Computed values

- amorphous HfO₂ with a surface fluorine density of 6.7 nm⁻², C atom (bonded to 3 H and N; one of 6 alike) of intact adsorbed HfCp(NMe2)3, coverage 0.84 per nm²: r2SCAN ΔSCF on r2SCAN+rVV10 geometries (remark: its lab check passed, but had no case like this; one small patch, and a learned potential made the glass; the surface is metastable, as it has a lower form) core-level C 1s binding energy (from the vacuum level of the adsorbate-free surface, calibrated to one measured line) 291.12 eV
- α-cristobalite SiO2(101) with 4.9 single silanols per nm², C atom (in C9H21O3Ti; bonded to 3 H and C; one of 6 alike) of the adsorbed product of the step O-SiMe3* + Ti(OiPr)4 → O-Ti(OiPr)3* + SiMe3(OiPr) (earlier: SiMe3(NMe2) binds at O-H and loses NMe2 as HNMe2), coverage 0.61 per nm²: r2SCAN ΔSCF on r2SCAN+rVV10 geometries (remark: its lab check passed, but had no case like this; the product may have lower forms) core-level C 1s binding energy (from the vacuum level of the adsorbate-free surface, calibrated to one measured line) 290.24 eV